Calculated properties

* beta-Si3N4 (space group P63/m), vacancy of N next to a vacancy of Si, on the N site with 3 Si neighbours at a mean 1.73 Å, net spin 3 μB at charge +2 and 2 μB at charge +1: HSE06 (remark: the same atoms are lower as another defect; the spin is unsure) mass-weighted displacement ΔQ between the charge states (+2/+1) 1.24 amu^½ Å, largest displacement of an atom between the charge states (+2/+1) 0.16 Å
* amorphous RuO2 film on Ru(0001) bearing 3.8 OH/nm² (model of the native oxide on Ru), reaction OH* + AcOH → OAc* + H2O (AcOH = acetic acid), A = 1.57 nm² per cell: RPBE//r2SCAN+rVV10 (remark: not checked against measurements; its electronic state is in doubt; one patch of a glass that a learned potential made; the path is probably at a poor site) reaction energy (from the separated reactants to the adsorbed products) 0.11 eV, reaction energy (from the separated reactants to the separated products) 0.27 eV, desorption energy of the gaseous product 0.16 eV
* amorphous SiO2 with 4.1 OH per nm², Cl atom (bonded to Nb; Cl-Nb 2.33 Å; one of 4 alike) of intact adsorbed NbCl5, coverage 0.69 per nm²: r2SCAN ΔSCF on r2SCAN+rVV10 geometries (remark: not checked against measurements; one small patch, and a learned potential made the glass; the surface is metastable, as it has a lower form) core-level Cl 2p3/2 binding-energy shift (relative to Cl bonded to Nb in gaseous NbCl5, 2.32 Å from its heavy neighbour) -0.94 eV, initial-state part of the Cl 2p3/2 shift (relative to Cl bonded to Nb in gaseous NbCl5, 2.32 Å from its heavy neighbour) -0.33 eV, final-state (screening) part of the Cl 2p3/2 shift (relative to Cl bonded to Nb in gaseous NbCl5, 2.32 Å from its heavy neighbour) -0.61 eV
* β-Ga2O3 (C2/m) with substitutional Zr_Ga at a concentration of 3.2×10²¹ cm⁻³ (8.33% of Ga sites), r2SCAN cell dimensions of the dopant-free crystal, periodic neutral dopants on 6-coordinate sites with O ligands, spin-orbit effects excluded: HSE06 on r2SCAN geometries (remark: not checked against measurements) shift of the valence band edge on doping (aligned at the host's cores) -0.147 eV, spectral weight kept by the valence band edge 92 %, share of the valence band edge on Zr 0.2 %, shift of the conduction band edge on doping (aligned at the host's cores) -0.136 eV, spectral weight kept by the conduction band edge 91 %, share of the conduction band edge on Zr 2.1 %
* LaZn4 (space group Cmcm), structure optimized with r2SCAN, axes chosen so that b > a > c: PBEsol + Boltzmann transport with a constant relaxation time (remark: the same calculation in r2SCAN missed its lab check on Hall coefficients for a constant mean free path) ordinary weak-field Hall coefficient at 295 K (negative if electron-like) (field along a) 3.23 ×10⁻¹⁰ m³/C, ordinary weak-field Hall coefficient at 295 K (negative if electron-like) (field along b) -2.19 ×10⁻¹⁰ m³/C, ordinary weak-field Hall coefficient at 295 K (negative if electron-like) (field along c) -3.30 ×10⁻¹⁰ m³/C, ordinary weak-field Hall coefficient at 295 K (negative if electron-like) (averaged over directions) -0.754 ×10⁻¹⁰ m³/C
* Mo (molybdenum) (space group Im-3m), Pt replacing Mo at the peak of the γ-surface path for a 1/2[11-1] displacement on (112): PBEsol on r2SCAN geometries (remark: not checked against measurements) segregation energy (on the site nearest the fault plane, negative if bound) -1.081 eV
* Li2CdPb (space group F-43m), r2SCAN structure: HSE06 + Boltzmann transport with a constant relaxation time (remark: the same calculation in r2SCAN missed its lab check on Hall coefficients for a constant mean free path; the lattice has imaginary phonons at 295 K in one or more functionals) ordinary weak-field Hall coefficient at 295 K (negative if electron-like) -0.220 ×10⁻¹⁰ m³/C
* InGaZnO4 (amorphous), O atom (of those within 4 Å) whose 1s level changes most at an O vacancy (charge 0): LAK with a full core hole on r2SCAN geometries (remark: such values missed their lab check; a learned potential made the glass; some sites may ionize in a larger cell; some sites include a lasting rearrangement of the glass) shift of the centroid of the O K-edge absorption (relative to the same atom without the defect, mean over the 5 sites where it's bonded to 1 In, 1 Ga and 2 Zn) -0.22 eV, shift of the centroid of the O K-edge absorption (relative to the same atom without the defect, mean over the 4 sites where it's bonded to 1 In and 3 Zn) -0.29 eV
* the gas-phase dissociative electron attachment e⁻ + AsFCl2 → AsFCl⁻ + Cl: r2SCAN-D4//ωB97X-D3(BJ) (remark: not checked against measurements) thermochemical threshold energy at 0 K 2.02 eV
* wurtzite AlN with Mg on 6.25% of the cation sites and W on 2.08% of the cation sites, stress-free, one quasi-random Al44Mg3WN48 cell: HSE06 static permittivity perpendicular to c (at fixed strain) 8.07, static permittivity along c (at fixed strain) 9.89
* clean Si(001)-(2×1) surface, band of the scissor of SiH2 bonded to two Si (one mode per cell) at the reacting site after the step SiH2(g) → SiH2* (at the two atoms of one dimer (bare Si and bare Si)), in-plane cell area of 2.4 nm²: PBEsol (remark: not checked against measurements; the product may have lower forms; rough, from few k-points) infrared intensity (per cell, summed over both in-plane directions) 1.6 km/mol
* polar orthorhombic (Pca21) Hf0.5Zr0.5O2 with Gd on 6.25% of the cation sites, Ga on 6.25% of the cation sites and compensating vacancies on 3.12% of the O sites, stress-free, one quasi-random Hf14Zr14Gd2Ga2O62 cell: r2SCAN mean static permittivity (at fixed strain) 25.5, static permittivity along the long axis a (at fixed strain) 20.5, static permittivity along b (at fixed strain) 25.7, static permittivity along the polar axis c (at fixed strain) 30.3
* (Al,Ta)-codoped Hf0.5Zr0.5O2 in the non-polar Pbcn phase, with Al on 12.5% and Ta on 12.5% of cation sites, stress-free, Hf12Zr12Al4Ta4O64 SQS supercell, one configuration: r2SCAN+rVV10 effective coordination number of Al 5.6, mean bond length of Al 1.948 Å, effective coordination number of Hf 5.7, mean bond length of Hf 2.072 Å, effective coordination number of Zr 5.7, mean bond length of Zr 2.087 Å
* gas-phase dissociative ionization e⁻ + Hacac → acac⁺ (rearranged) + H + 2 e⁻, parent molecule: acetylacetone (enol), acac: the neutral radical of the acetylacetonato ligand: CCSD(T)//ωB97X-D3(BJ) thermochemical threshold energy at 0 K 12.42 eV
* IrCl/Ir(111): RPBE//rev-vdW-DF2 (remark: the same calculation in rev-vdW-DF2 missed its lab check) formation energy (against Ir(s), HCl(g) and H2(g)) 0.11 eV
* the reaction MoO(NH)Cl2* → MoO(HCl)NCl* on Mo/N-terminated β-Mo2N(001): harmonic transition-state theory on rev-vdW-DF2 (remark: this method missed its lab check on barriers) log10 of the forward rate constant in s⁻¹ (200 °C) -10.1, log10 of the forward rate constant in s⁻¹ (300 °C) -6.0, log10 of the forward rate constant in s⁻¹ (400 °C) -3.1
* TiN(100) (clean surface), reaction Mo(NtBu)2(NMe2)2 → Mo(NtBu)2(NMe2)* + NMe2* (Mo(NtBu)2(NMe2)2 = bis(tert-butylimido)bis(dimethylamido)molybdenum) at a full inhibitor layer of acetylacetone (enol) (bound by Hacac → C5H7O2* + ½ H2; 3.4 per nm²), less one molecule per cell,, A = 1.78 nm² per cell: rev-vdW-DF2//r2SCAN+rVV10 (remark: not checked against measurements; a product has no bond to the surface, and might desorb) reaction energy (from the separated reactants to the adsorbed products) 0.29 eV
* PF* on Al/Ir-terminated IrAl(110): rev-vdW-DF2 (remark: an adsorbate has partly split) net Bader charge on the adsorbate -0.57 e, work function change on adsorption (one adsorbate per 1.02 nm²) 0.17 eV, highest harmonic wavenumber of the adsorbate 445 cm-1
* m-hafnia, interstitial B atom, μ_tot(q = +3) = 0 μB, μ_tot(q = +2) = 1 μB, q = +3 in a metastable atomic configuration: HSE06 (remark: one charge is never the lowest (negative U)) mass-weighted displacement ΔQ between the charge states (+3/+2) 3.19 amu^½ Å, largest displacement of an atom between the charge states (+3/+2) 0.44 Å
* amorphous HfO2 between W(110) electrodes, W atom (bonded to 1 O at 2.18 Å, 10 W at 2.65 to 3.22 Å and 1 Hf at 3.69 Å; in the electrode's outer plane) in a stack: r2SCAN (remark: one small model of the interface; the stack has a lower, rebuilt form) Bader charge of W (ground state) 0.24 e
* 4-layer stack of BN in Ab Bc Cb Bc stacking, stacking listed bottom to top, anions in uppercase: HSE06-D3(BJ) on r2SCAN+rVV10 geometries (remark: not checked against measurements) electrostatic potential step (vacuum above minus below) 113.6 mV, out-of-plane 2D polarization (positive upward) 1.006 pC/m
* CaCu2Ge2 (space group I4/mmm), DFT-r2SCAN optimised crystal structure: r2SCAN + Boltzmann transport with a constant relaxation time (remark: this method missed its lab check on Hall coefficients for a constant mean free path) ordinary weak-field Hall coefficient at 295 K (negative if electron-like) (field along a) 0.569 ×10⁻¹⁰ m³/C, ordinary weak-field Hall coefficient at 295 K (negative if electron-like) (field along c) -0.434 ×10⁻¹⁰ m³/C, ordinary weak-field Hall coefficient at 295 K (negative if electron-like) (averaged over directions) 0.234 ×10⁻¹⁰ m³/C
* amorphous InGaZnO_x (In/Ga/Zn molar ratio 3/2/1), O atom (bonded to 2 In, 1 Ga and 1 Zn; 3.90 Å from the defect) at interstitial H (charge -1; as a hydroxyl; nearest metals Zn at 2.3 Å, Ga at 2.5 Å, In at 2.7 Å, In at 2.7 Å and In at 2.7 Å): LAK on r2SCAN geometries (remark: such values missed their lab check; a learned potential made the glass; it may ionize in a larger cell; metals trap two of the electrons, and in HSE06 such forms are almost never as stable as charge +1; includes a lasting rearrangement of the glass; the sign means little, as η is near 1) quadrupole coupling C_Q of ¹⁷O -1.14 MHz
* PH⁺ + Br + 2e⁻ channel in electron ionization of gaseous PHBr: B2GP-PLYP-D3(BJ)//ωB97X-D3(BJ) (remark: not checked against measurements) thermochemical threshold energy at 0 K 12.73 eV